nickeline (NiAs), (11-20) surface plane, 7.2 Å film by PBEsol => mean distance to the nearest neighbour 2.332 Å, distance between the film's outermost nuclei 5.524 Å, shortest distance between two atoms 2.290 Å
TiCu, (100)-oriented film, about 8 Å thick, with Ag for the outermost Cu by PBE => mean distance to the nearest neighbour 2.650 Å, height between the outermost atoms 6.781 Å, distance from a replaced site to the nearest atom of the rest of the film 2.731 Å
HfSnSe2Te2 (P2/m), two-dimensional structure, 2 layers by rVV10 => mean distance to the nearest neighbour 2.817 Å, height between the outermost atoms 10.41 Å, mean spacing of the layers 6.643 Å
TaPbSe2 (11-20) surface (P-6m2), 5.1 Å film by PBEsol => mean distance to the nearest neighbour 2.643 Å, distance between the film's outermost nuclei 3.823 Å, shortest distance between two atoms 2.490 Å
LaCuSb2 (100) surface (P4/nmm), 4.4 Å film by PBE => mean distance to the nearest neighbour 2.792 Å, distance between the film's outermost nuclei 3.599 Å, shortest distance between two atoms 2.582 Å
CoFe (11-20) surface (R-3m), 5.1 Å film by PBE => mean distance to the nearest neighbour 2.422 Å, distance between the film's outermost nuclei 3.768 Å, shortest distance between two atoms 2.403 Å
TiS (11-20) surface (P-6m2), 9.8 Å film by PBE => mean distance to the nearest neighbour 2.442 Å, distance between the film's outermost nuclei 8.563 Å, shortest distance between two atoms 2.401 Å
Nb2MoSi6 (001) surface (C222), 6.5 Å film by r2SCAN => mean distance to the nearest neighbour 2.554 Å, distance between the film's outermost nuclei 4.379 Å, shortest distance between two atoms 2.553 Å
ZnZrO3 (11-20) surface (R3c), 10.6 Å film by PBEsol => mean distance to the nearest neighbour 1.966 Å, distance between the film's outermost nuclei 10.06 Å, shortest distance between two atoms 1.831 Å
FeCoB2 (Pmn21), (100) surface, 7.5 Å film by PBE => mean distance to the nearest neighbour 1.933 Å, distance between the film's outermost nuclei 5.895 Å, shortest distance between two atoms 1.784 Å
AuAgIn (110) surface (F-43m), 4.5 Å film by PBEsol => mean distance to the nearest neighbour 2.759 Å, distance between the film's outermost nuclei 2.407 Å, shortest distance between two atoms 2.751 Å
CdHgS2 (11-20) surface (R3m), 10.5 Å film by PBE => mean distance to the nearest neighbour 2.526 Å, distance between the film's outermost nuclei 8.783 Å, shortest distance between two atoms 2.476 Å
Rb2PtC2 (P-3m1), (11-20) surface, 5.5 Å film by r2SCAN => mean distance to the nearest neighbour 2.070 Å, distance between the film's outermost nuclei 3.455 Å, shortest distance between two atoms 1.270 Å
WRuO4 (Cmmm), (100) surface, 3.4 Å film by PBE => mean distance to the nearest neighbour 1.928 Å, distance between the film's outermost nuclei 2.521 Å, shortest distance between two atoms 1.895 Å
Li2SbNbO6 (11-20) surface (R-3), 7.7 Å film by PBEsol => mean distance to the nearest neighbour 1.911 Å, distance between the film's outermost nuclei 7.035 Å, shortest distance between two atoms 1.764 Å
NiAs-type CrSb (11-20) surface (P63/mmc), 6.0 Å film by PBE => mean distance to the nearest neighbour 2.695 Å, distance between the film's outermost nuclei 3.999 Å, shortest distance between two atoms 2.689 Å
rock-salt ScN (001) surface (Fm-3m), 13.5 Å film by PBEsol => mean distance to the nearest neighbour 2.192 Å, distance between the film's outermost nuclei 11.06 Å, shortest distance between two atoms 2.162 Å
LiAuSn2 (10-10) surface (P-3m1), 11.2 Å film by LDA => mean distance to the nearest neighbour 2.642 Å, distance between the film's outermost nuclei 8.967 Å, shortest distance between two atoms 2.579 Å
PtSi2C2Sn (010) surface (Imm2), 9.7 Å film by PBE => mean distance to the nearest neighbour 1.987 Å, distance between the film's outermost nuclei 8.611 Å, shortest distance between two atoms 1.769 Å
In2GaPAs2 (Imm2), (010) surface, 8.3 Å film by PBEsol => mean distance to the nearest neighbour 2.503 Å, distance between the film's outermost nuclei 6.934 Å, shortest distance between two atoms 2.405 Å
B2 WMo (Pm-3m), (110) surface, 13.5 Å film by PBE => mean distance to the nearest neighbour 2.695 Å, distance between the film's outermost nuclei 11.10 Å, shortest distance between two atoms 2.654 Å
AgNiAl (110) surface (I4mm), 10.6 Å film by PBE => mean distance to the nearest neighbour 2.497 Å, distance between the film's outermost nuclei 8.654 Å, shortest distance between two atoms 2.325 Å
ZrTiSi4 (010) surface (Amm2), 3.6 Å film by PBEsol => mean distance to the nearest neighbour 2.436 Å, distance between the film's outermost nuclei 2.769 Å, shortest distance between two atoms 2.362 Å
Fe2Ni, (10-10)-oriented film, about 10 Å thick ({211} on the underlying cubic axes), with Ru for the outermost Fe by PBE => mean distance to the nearest neighbour 2.442 Å, height between the outermost atoms 9.118 Å, distance from a replaced site to the nearest atom of the rest of the film 2.451 Å
In2AlAs2Sb (010) surface (Imm2), 4.3 Å film by PBEsol => mean distance to the nearest neighbour 2.562 Å, distance between the film's outermost nuclei 4.235 Å, shortest distance between two atoms 2.507 Å
Cu5Zn2 (R-3m), (11-20) surface, 5.3 Å film by PBE => mean distance to the nearest neighbour 2.493 Å, distance between the film's outermost nuclei 4.106 Å, shortest distance between two atoms 2.470 Å
FeCo5 (11-20) surface (P-6m2), 3.7 Å film by PBEsol => mean distance to the nearest neighbour 2.335 Å, distance between the film's outermost nuclei 2.439 Å, shortest distance between two atoms 2.285 Å
Ta5VC6 (100) surface (C2/m), 19.8 Å film by LDA => mean distance to the nearest neighbour 2.132 Å, distance between the film's outermost nuclei 17.63 Å, shortest distance between two atoms 2.027 Å
Li2PtF6 (P42/mnm), (001) surface, 13.7 Å film by PBEsol => mean distance to the nearest neighbour 1.943 Å, distance between the film's outermost nuclei 12.13 Å, shortest distance between two atoms 1.876 Å
FePtPd2Ni2 (100) surface (C2), 6.5 Å film by PBEsol => mean distance to the nearest neighbour 2.536 Å, distance between the film's outermost nuclei 4.453 Å, shortest distance between two atoms 2.509 Å
BiSbS3 (Cm), sheet, 1 layer by PBE+D3(BJ) => mean distance to the nearest neighbour 2.554 Å, height between the outermost atoms 6.614 Å, lattice constant a 3.831 Å, lattice constant b 14.13 Å
HfPtS4 (P2/m), two-dimensional structure, 2 layers by PBE+D3(BJ) => mean distance to the nearest neighbour 2.426 Å, height between the outermost atoms 8.635 Å, mean spacing of the layers 5.565 Å